Calculations on Pd3SiY4 (Pmm2) with r2SCAN+rVV10 yield a shear modulus of 28 GPa and a Young's modulus E of 75 GPa.

Calculations on Mg8Cd16TeSe16S7 (Pm) with HSEsol yield a magnetic moment per atom of 0.00 μ_B/atom.

With r2SCAN+rVV10, we obtain for a (113)-oriented ordered Mg0.25Zn0.75Te surface (P-4m2) a surface formation energy of 0.50 J/m².

With RPA, on RPBE's structures, we obtain for a (0001)-oriented AsCu7 surface (P-6m2) (sites: 2) (remark: relaxed again to a volume 9% larger than its try's) a CO adsorption energy E_ads calculated within the random-phase approximation (RPA) of -0.55 eV.